DFT results

Crystal; Case; Method; Remark; Result
bare AlN(10-10) surface; "C atom (in CH3AlCl; bonded to 3 H and Al) of reacted AlMe2Cl (split into CH3AlCl (on Al and N) and CH3 (on Al)), θ = 1.08 nm⁻²"; r²SCAN+rVV10; other products may be lower; "internuclear distance of the carbon-hydrogen bond 1.09 Å; internuclear distance of the carbon-aluminum bond 1.94 Å; height along the surface normal, measured from the adsorbate-free slab's topmost heavy atom 3.1 Å"
α-cristobalite SiO2(101) with 4.9 single silanols per nm²; "C atom (in C9H17HfN2O3; bonded to H and 2 C; C-C 1.34 to 1.48 Å) of the adsorbed product of the step O-Hf(C5H5)(NMe2)2* + O3 → O-Hf(NMe2)2(C5H5O3)* (earlier: HfCp(NMe2)3 binds at O-H and loses NMe2 as HNMe2), coverage 0.61 per nm²"; r²SCAN+rVV10; the product may have lower forms; "internuclear distance of the carbon-hydrogen bond 1.09 Å; height along the surface normal, measured from the adsorbate-free slab's topmost heavy atom 2.8 Å"
bare GaN(10-10) surface; "C atom (in C2H5O; bonded to 2 H, O and C) of reacted EtOH (split into C2H5O (on Ga) and H (on N)), θ = 1.01 nm⁻²"; r²SCAN+rVV10; other products may be lower; "internuclear distance of the carbon-hydrogen bond 1.10 Å; internuclear distance of the carbon-oxygen bond 1.41 Å; C-C bond distance 1.53 Å; height along the surface normal, measured from the adsorbate-free slab's topmost heavy atom 2.6 Å"
gaseous iodomethane (CH3I); C atom (bonded to 3 H and I), in the isolated-molecule limit; r²SCAN+rVV10; -; "internuclear distance of the carbon-hydrogen bond 1.08 Å; internuclear distance of the carbon-iodine bond 2.14 Å"
F-terminated Si(100)-(2×1) (one F per dimer atom); "C atom (in C5H5N; bonded to H, C and N) of reacted pyridine (inserted into a surface Si-Si bond), θ = 0.85 nm⁻²"; r²SCAN+rVV10; other products may be lower; "internuclear distance of the carbon-hydrogen bond 1.08 Å; C-C bond distance 1.35 Å; internuclear distance of the carbon-nitrogen bond 1.39 Å; height along the surface normal, measured from the adsorbate-free slab's topmost heavy atom 0.7 Å"
amorphous Al2O3 surface at a coverage of 7.2 OH per nm²; "C atom (bonded to 2 H, C and Ga; one of 3 alike) of intact adsorbed GaEt3, θ = 0.90 nm⁻²"; r²SCAN+rVV10; "one small patch, and a learned potential made the glass; the surface is metastable, as it has a lower form"; "internuclear distance of the carbon-hydrogen bond 1.10 Å; C-C bond distance 1.53 Å; internuclear distance of the carbon-gallium bond 1.99 Å; height along the surface normal, measured from the adsorbate-free slab's topmost heavy atom 1.2 Å"
uncovered (0001) face of ruthenium; C atom (bonded to 2 H, N and C) of intact adsorbed BuNH2, θ = 0.99 nm⁻²; r²SCAN+rVV10; -; "internuclear distance of the carbon-hydrogen bond 1.10 Å; internuclear distance of the carbon-nitrogen bond 1.48 Å; C-C bond distance 1.51 Å; height along the surface normal, measured from the adsorbate-free slab's topmost heavy atom 3.1 Å"
gaseous isopropoxodimethylgallium (GaMe2(OiPr)); C atom (bonded to H, O and 2 C), in the isolated-molecule limit; r²SCAN+rVV10; -; "internuclear distance of the carbon-hydrogen bond 1.10 Å; internuclear distance of the carbon-oxygen bond 1.42 Å; C-C bond distance 1.52 Å"
gaseous N,N'-diisopropylacetamidine (HiPr-amd); "C atom (bonded to H, N and 2 C; C-N 1.45 Å, C-C 1.52 to 1.53 Å), in the isolated-molecule limit"; r²SCAN+rVV10; -; internuclear distance of the carbon-hydrogen bond 1.10 Å
bare (010) surface of NiSi (space group Pnma, b < a and b < c); "C atom (bonded to H and 2 C, and to Ni of the surface; one of 2 alike) of intact adsorbed pyridine, θ = 0.89 nm⁻²"; r²SCAN+rVV10; "the thin slab distorts; the surface is metastable, as it has a lower form"; "internuclear distance of the carbon-hydrogen bond 1.08 Å; d_min(C–C) 1.39 Å; maximum C–C bond length 1.48 Å; length of the C-Ni bond to the substrate 2.10 Å; height along the surface normal, measured from the adsorbate-free slab's topmost heavy atom 2.2 Å"
uncovered (111) face of iridium; "C atom (in C9H15Pt; bonded to 3 H and Pt; C-Pt 2.05 Å) of the adsorbed product of the step Pt(MeCp)Me3 → C9H15Pt* + H* (Pt(MeCp)Me3 dissociates at a C-H bond of the ring's methyl), θ = 0.98 nm⁻²"; r²SCAN+rVV10; the product may have lower forms; "internuclear distance of the carbon-hydrogen bond 1.09 Å; height along the surface normal, measured from the adsorbate-free slab's topmost heavy atom 5.7 Å"
gaseous methylaluminium (AlMe); C atom (bonded to 3 H and Al), in the isolated-molecule limit; r²SCAN+rVV10; -; "internuclear distance of the carbon-hydrogen bond 1.10 Å; internuclear distance of the carbon-aluminum bond 1.98 Å"
HfO2(-111) (monoclinic, hydroxylated, 2.3 terminal OH nm⁻² + 2.3 bridging OH nm⁻²); "C atom (in C6H17HfN2O; bonded to 2 H, N and C; one of 2 alike) of the adsorbed product of the step O-Hf(NEtMe)3* + H2O → O-Hf(NEtMe)2(OH)* + HNEtMe (earlier: Hf(NEtMe)4 binds at O-H and loses NEtMe as HNEtMe), θ = 0.76 nm⁻²"; r²SCAN+rVV10; the product may have lower forms; "internuclear distance of the carbon-hydrogen bond 1.10 Å; internuclear distance of the carbon-nitrogen bond 1.46 Å; C-C bond distance 1.53 Å; height along the surface normal, measured from the adsorbate-free slab's topmost heavy atom 3.4 Å"
uncovered (110) face of molybdenum; "C atom (in C4H10Al; bonded to 2 H, C and Al) of reacted AlEt3 (split into C4H10Al (on Mo) and C2H5 (on Mo)), θ = 0.89 nm⁻²"; r²SCAN+rVV10; other products may be lower; "internuclear distance of the carbon-hydrogen bond 1.10 Å; C-C bond distance 1.53 Å; internuclear distance of the carbon-aluminum bond 1.98 Å; height along the surface normal, measured from the adsorbate-free slab's topmost heavy atom 3.9 Å"
bare RuAl(110) surface; "C atom (bonded to H, 2 C and Co; one of 5 alike) of intact adsorbed CoCp(CO)2, θ = 1.00 nm⁻²"; r²SCAN+rVV10; -; "internuclear distance of the carbon-hydrogen bond 1.08 Å; d_min(C–C) 1.41 Å; maximum C–C bond length 1.43 Å; internuclear distance of the carbon-cobalt bond 2.14 Å; height along the surface normal, measured from the adsorbate-free slab's topmost heavy atom 3.1 Å"
gaseous (N,N'-diisopropylacetamidinato)copper dimer ([Cu(iPr-amd)]2); "C atom (bonded to 3 H and C; C-C 1.53 Å; one of 8 alike), in the isolated-molecule limit"; r²SCAN+rVV10; -; internuclear distance of the carbon-hydrogen bond 1.09 Å